Formula; Case; Functional; Interlayer binding energy of the bilayer [J/m^2]
Sc2SeTe2; atomically thin sheet, 2L, θ = 180°, Te atop Se; PBE+D3(BJ); 0.270